First-principles data

VMoP₂ [P6₃/mmc] by DFT (PBEsol) → bulk modulus 213 GPa
24R-SiC by DFT (r2SCAN) → hole mass (harmonic mean over directions) 0.597 m_e; vs experimental value: SiC (4H, P63mc): hole mass = 1 m_e (300 K)